First-principles data

nitrogen-containing SiO2 on the (001) surface of silicon, Si atom (bonded to 1 H at 1.50 Å, 1 N at 1.75 Å and 2 Si at 2.33 to 2.35 Å; bonded to the added H; 1.3 Å into the Si from the interface) at a regular Si-Si bond with added 2 H (charge 0; 1.3 Å into the Si from the interface) in a stack | PBEsol ΔSCF on HSE06 geometries (remark: atoms' shifts narrowly missed their lab check; one small model of the interface; the frozen core made Si's shifts 12% too large in test molecules) | core-level Si 2p binding-energy shift (relative to the same atom without the defect) -0.03 eV | initial-state part of the Si 2p shift (relative to the same atom without the defect) -0.26 eV | final-state (screening) part of the Si 2p shift (relative to the same atom without the defect) 0.23 eV
diamond cubic Si (space group Fd-3m), Ge on Si's site next to a vacancy of Si, charge 0, atom: Si with 3 Si at 2.35 to 2.42 Å and 1 Ge at 2.52 Å, 2.5 Å from the defect | PBEsol ΔSCF on r²SCAN geometries (remark: such values missed their lab check; the ground state's spin is unsure; one k-point can split like atoms by about 0.3 eV; the frozen core may make Si's shifts 10 to 20% too large) | core-level Si 2p binding-energy shift (relative to the perfect crystal) 0.06 eV
SiO2/4H-SiC (polar faces), Si atom (bonded to 3 C at 1.88 to 1.89 Å and 1 Si at 2.15 Å; bonded to the added Si; 5.7 Å into the 4H-SiC from the interface at the Si face (0001) of 4H-SiC) at Si on C's site (charge 0; 6.4 Å into the 4H-SiC from the interface at the Si face (0001) of 4H-SiC) in a stack | r²SCAN ΔSCF on HSE06 geometries (remark: atoms' shifts narrowly missed their lab check; one small model of the interface; the frozen core made Si's shifts 12% too large in test molecules) | core-level Si 2p binding-energy shift (relative to the same atom without the defect) -0.75 eV